{"compound": "a 3-layer stack of MoSi2N4 in AbBcBbA BcCaCcB CbBaBbC stacking", "system": "sites lettered from the bottom, anions in capitals", "method": "DFT-LDA", "remark": "not checked against measurements", "interlayer gap d between layers 1 and 2 from the bottom, measured between facing atomic planes [angstrom]": 3.000, "interlayer gap d between layers 2 and 3 from the bottom, measured between facing atomic planes [angstrom]": 2.855}
{"compound": "amorphous HfO2 with 6.7 OH per nm², then modified (OH replaced by F: 0.8 per nm²)", "system": "recoil ejection of F from the surface, kick along the outward normal to the F atom, which has 1 F-Hf bond to the surface and is outermost, 1.19 nm² cell at 0 K", "method": "r2SCAN molecular dynamics", "remark": "not checked against measurements; the fragment may still share charge with the slab where its flight was stopped; a learned potential made the glass; from the kinematics of one elastic head-on hit from behind, so not a sputtering threshold", "incident He ion energy Ei at which T_max reaches the recoil threshold [eV]": 14.2, "incident Ne ion energy Ei at which T_max reaches the recoil threshold [eV]": 8.18, "incident Ar ion energy Ei at which T_max reaches the recoil threshold [eV]": 9.35, "incident Kr ion energy Ei at which T_max reaches the recoil threshold [eV]": 13.6, "incident Xe ion energy Ei at which T_max reaches the recoil threshold [eV]": 18.5, "minimum incident electron energy to transfer the threshold recoil energy [keV]": 66.4}
{"compound": "Ir2P", "space_group": "Fm-3m", "method": "RPBE//rev-vdW-DF2", "remark": "not checked against measurements", "formation enthalpy (from solid Ir and black phosphorus) [eV/atom]": -0.40}
{"compound": "P63mc phase of ZnO incorporating 2.6×10²¹ Sr atoms per cm³ in place of 6.25% of its Zn atoms", "system": "periodic array of neutral dopants, at the undoped r2SCAN lattice, no spin-orbit coupling", "method": "HSE06 on r2SCAN geometries", "remark": "not checked against measurements", "host-core-aligned shift of the valence band maximum (VBM) with doping [eV]": 0.044, "unfolded spectral weight of the valence band maximum [%]": 82, "VBM weight on Sr [%]": 0.5, "doping-induced conduction band edge shift (aligned at the host cores) [eV]": 0.145, "remaining spectral weight at the bottom of the conduction band [%]": 90, "fraction of the conduction band edge state on strontium [%]": 1.5}
{"compound": "amorphous Si3N4 with 4.3 NH2 and 4.3 NH per nm²", "system": "reaction [C5H7O2]* + Mo(C6H6)2 → [C5H7O2]Mo(C6H6)* + C6H6 at a full inhibitor layer of acetylacetone (enol) (bound by Hacac + NH2* → C5H7O2* + NH3; 3.4 per nm²), less one molecule per cell,, 1.16 nm² cell, gas at 10 Pa", "method": "transition-state theory on rev-vdW-DF2//r2SCAN+rVV10", "remark": "not checked against measurements; a structure isn't fully relaxed; from a constrained structure, not a true saddle; its edge-sharing tetrahedra may be unusually reactive; one patch of a glass that a learned potential made; the slab has a lower form; with estimated vibrations", "lg(r_net / s⁻¹) per site, competing pathways excluded, T = 150 °C": -8.8, "lg(r_net / s⁻¹) per site, competing pathways excluded, T = 250 °C": -7.1, "lg(r_net / s⁻¹) per site, competing pathways excluded, T = 350 °C": -6.0}
{"compound": "(101) surface of α-cristobalite SiO2 with a single-silanol density of 4.9 nm⁻²", "system": "C atom (in CHCl3MoO2; bonded to H and 2 O) of the adsorbed product of the step O-MoCl4* + HCOOH → O-MoCl3(O2CH)* + HCl (earlier: MoCl5 binds at O-H and loses Cl as HCl), coverage 0.61 per nm²", "method": "r2SCAN ΔSCF on r2SCAN+rVV10 geometries", "remark": "not checked against measurements; the product may have lower forms", "initial-state part of the C 1s shift (relative to C bonded to H and 2 O in gaseous HCOOH) [eV]": 1.28}
{"compound": "gaseous HfMe2", "system": "name: dimethylhafnium", "method": "r2SCAN-D4//ωB97X-D3(BJ)", "remark": "the spin-orbit correction may lower a closed shell slightly too much", "S–T gap E_triplet − E_singlet (without ZPVE) [eV]": 0.26}
{"compound": "amorphous Al2O3 surface with an OH density of 7.2 nm⁻²", "system": "reaction C2H5S* + H2 → EtSH + H* at a full inhibitor layer of ethanethiol (bound by EtSH + OH* → C2H5S* + H2O; 4.5 per nm²), 1.11 nm² cell, gas at 10 Pa", "method": "transition-state theory on r2SCAN+rVV10", "remark": "this method missed its lab check on layers' densities and losses; an approximate top, which may be no true saddle; one patch of a glass that a learned potential made; the slab has a lower form", "Arrhenius activation energy for reaction from the adsorbed state (250 °C) [eV]": 1.40, "log10 of the attempt frequency for reaction from the adsorbed state in s⁻¹ at 250 °C": 10.0, "log10 of the forward rate constant from the adsorbed state (s⁻¹) at 250 °C": -3.5, "log10 of the reverse rate constant in s⁻¹ at 250 °C": 5.1, "log10 γ (γ = reaction probability per collision) at 250 °C": -16.7}
{"compound": "gas-phase electron-impact dissociative ionization TaFCl2 + e⁻ → F⁺ + TaCl2 + 2e⁻", "method": "B2GP-PLYP-D3(BJ)//ωB97X-D3(BJ)", "remark": "not checked against measurements; a ground state's spin is unsure", "thermodynamic energy threshold E_thr at 0 K [eV]": 23.80}
{"compound": "rutile TiO2", "system": "(110) film at +1% biaxial strain, space group Imma, the ideal rutile cell's axes a ≤ b, single domain at 0 K and fixed strain", "method": "GGA-PBEsol", "remark": "the same calculation in r2SCAN+rVV10 missed its lab check; undoped rutile TiO2 comes out much too soft", "average total (electronic + ionic) dielectric constant": 750, "out-of-plane static dielectric constant": 224, "static dielectric constant ε0 in the a direction": 209, "static dielectric constant along b": 209, "total (ionic + electronic) dielectric constant in the c direction": 1830}
{"compound": "third transition state in the aqueous cleavage of the Si-N bond of Si(OH)3-NHSiH3 (a cluster model of silicon nitride) by water (helped by NH4⁺)", "system": "3 further explicit waters, etchant at 1 mol/L, associative path; at this point: Si-N breaks", "method": "ωB97M-V/SMD//B3LYP-D4", "Si(central)–N(leaving) Wiberg index": 0.22, "IAO charge on the central Si atom [e]": 1.89, "leaving-nitrogen IAO charge [e]": -0.97}
{"compound": "gas-phase protolysis Ru(C2H5)Cp(CO)2 + N2H4 → Ru(NH2NH)Cp(CO)2 + C2H6", "method": "transition-state theory with Eckart tunneling on PBE0-D3(BJ)//ωB97X-D3(BJ)", "remark": "the same calculation in ωB97M-V missed its lab check on rates", "log10 rate constant (cm3 molecule-1 s-1, 100 °C, high-P limit)": -43.2, "log10 rate constant (cm3 molecule-1 s-1, 200 °C, high-P limit)": -37.4, "log10 rate constant (cm3 molecule-1 s-1, 300 °C, high-P limit)": -33.5, "log10 rate constant (cm3 molecule-1 s-1, 400 °C, high-P limit)": -30.7}
{"compound": "H-transfer step from adsorbed NH3 to the Ru(0001) surface, NH3* → NH2* + H*", "method": "optB88-vdW//rev-vdW-DF2", "remark": "not checked against measurements", "reaction energy with each species adsorbed separately [eV]": -0.12}
{"compound": "Mg-substituted polar orthorhombic HfO2 with Mg on 3.12% of cation sites and 1.56% of the O sites vacant to compensate it", "system": "(001) film at +1% biaxial strain, one quasi-random Hf31MgO63 cell, single domain, axis 1 the long one and 3 along the polarization as counted from fluorite", "method": "DFT-LDA", "remark": "not checked against measurements", "C44 [GPa]": 88, "C55 [GPa]": 86, "C66 [GPa]": 123}
{"compound": "GaN(10-10) surface terminated by one NH2 per top-layer Ga and one H per top-layer N", "system": "reaction N-H* + HfCl4 → N-HfCl3* + HCl (first ligand exchange), 0.99 nm² cell", "method": "RPBE//r2SCAN+rVV10", "remark": "r2SCAN+rVV10 missed its lab check on barriers; a higher saddle may lie on the way", "energy barrier measured from the adsorbed state [eV]": 0.98, "apparent barrier referenced to separated reactants [eV]": 0.31, "reverse barrier from the adsorbed products [eV]": 0.35, "overall reaction barrier, maximum energy rise from any state to a subsequent state, including product desorption [eV]": 1.55}
{"compound": "YAl3N4", "space_group": "Cm", "system": "B substituting for Al (B_Al), an ordered alloy, on the 2a site with 4 N neighbours at a mean 1.92 Å, with the pure elements as reservoirs", "method": "r2SCAN with HSE06 band edges", "remark": "not checked against measurements", "midgap formation energy [eV]": 1.95, "most stable charge state with the Fermi level at midgap [e]": 0.00}
{"compound": "near-interface Ti_In after H addition in a stack of amorphous Al2O3 on (001)-oriented bixbyite In2O3", "system": "3.7 Å into the bixbyite In2O3 from interface 1", "method": "HSE", "remark": "one site in one model", "spin-only total magnetic moment of the supercell, charge state +1 [μ_B]": 1, "maximum on-site spin moment from Hirshfeld partitioning, on Ti, charge state +1 [μ_B]": 0.89}
{"compound": "gaseous SnS2", "system": "name: tin disulfide", "method": "r2SCAN-D4//ωB97X-D3(BJ)", "remark": "not checked against measurements", "VIE [eV]": 9.47, "adiabatic ionization energy (AIE) [eV]": 9.47, "electron affinity (vertical) [eV]": 1.07, "adiabatic electron affinity [eV]": 2.38, "vertical detachment energy of the anion [eV]": 3.03}
{"compound": "gas-phase dissociative ionization e⁻ + SiHMeCl2 → SiMeCl2 + H⁺ + 2 e⁻", "method": "r2SCAN-D4//ωB97X-D3(BJ)", "remark": "not checked against measurements", "thermodynamic energy threshold E_thr at 0 K [eV]": 17.32}
{"compound": "gaseous chlorotrimethylsilane (SiMe3Cl)", "system": "Cl atom (bonded to Si), isolated molecule", "method": "r2SCAN ΔSCF on r2SCAN+rVV10 geometries", "EB(Cl 2p3/2) (E_vac = 0, calibrated to one experimental line) [eV]": 205.32, "EB(Cl 2p3/2) − EB(Cl 2p3/2, Cl bonded to H in HCl gas) [eV]": -2.07, "initial-state component of the Cl 2p3/2 binding energy shift with respect to Cl bound to H in gaseous HCl [eV]": -0.96, "final-state effect on the Cl 2p3/2 core-electron binding energy shift from Cl bonded to H in gaseous HCl [eV]": -1.11}
{"compound": "fcc Al(111) with one adsorbed Al atom per cell", "system": "111 Å² surface cell", "method": "r²SCAN", "remark": "not checked against measurements", "share of surface-reflected electrons that conserve k∥": 0.80, "interband share of electron reflection": 0.04}
{"compound": "gas-phase reaction SiEt(OMe)3 → Si(OMe)3 + Et", "method": "PBE0-D3(BJ)", "Si-C bond length to the leaving ligand in the reactant [angstrom]": 1.854, "Σ(Wiberg-Mayer bond orders) to the leaving ligand": 0.82, "relaxed force constant of the dissociating bond [N/m]": 301, "net charge on the dissociating ligand in the undissociated reactant from Bader analysis [e]": -0.69, "electronic dissociation energy to unrelaxed fragments [kJ mol⁻¹]": 425}
{"compound": "an adlayer of Cp on Si/Ti-terminated C54-TiSi2(131) (axes a < b < c)", "system": "1.11 nm² cell", "method": "RPBE//rev-vdW-DF2", "remark": "not checked against measurements", "average formation energy per adsorbate with respect to CH4 and H2 gases, 0.9 adsorbates/nm² [eV]": 5.40, "average formation energy per adsorbate with respect to CH4 and H2 gases, 1.8 adsorbates/nm² [eV]": 5.56, "average formation energy per adsorbate with respect to CH4 and H2 gases, 2.7 adsorbates/nm² [eV]": 6.13, "average formation energy per adsorbate with respect to CH4 and H2 gases, 3.6 adsorbates/nm² [eV]": 6.52}
{"compound": "4H-SiC (P63mc) with Ga on 2.78% of the Si sites (1.3×10²¹ cm⁻³)", "system": "periodic array of neutral dopants, site beside 4 C (hexagonal), at the undoped r2SCAN lattice, site symmetry 3m, no spin-orbit coupling", "method": "LAK on r2SCAN geometries", "remark": "not checked against measurements; another form is close in energy, and other methods may prefer it", "valence band maximum relative to the Fermi level in the undoped crystal with the same hole density and a uniform neutralising background [eV]": 0.199}